Calculated properties

[r2SCAN] orthorhombic ZrTi2Ni [Cmcm, #63]: E_f = -0.22 eV per atom
[HSE06] tetragonal Ba2AmHfO6 [P4/mmm, #123]: theoretical band gap Eg = 2.50 eV